interstitial H near the a-HfO2/a-In2O3 interface (on the a-In2O3 side, 2.3 Å from interface 1, bonds: 1 O at charge +1, 2 In at charge -1) was studied in DFT-r2SCAN (remark: one site in one model; shallow levels aren't counted; includes a wider rearrangement of the stack), where its Fermi-level-independent charge state in the band gap of amorphous In2O3 equals 1 e.